With DFT-PBEsol, we obtain for rhombohedral GaAlNP in R3m a bulk modulus B of 109 GPa.
Calculations on triclinic PbHfSe₃ in P-1 with DFT-r2SCAN yield a ΔHf of -1.07 eV atom⁻¹.
With r2SCANh, we obtain for monoclinic Rb₂Ra₂S₃ in C2/m a theoretical energy gap of 2.53 eV.
With PET-MAD-S 1.6 (machine-learned potential), we obtain for orthorhombic ordered GeSe₀.₂₅Te₀.₇₅ in Cmmm a V/N of 25.6 Å³ per atom.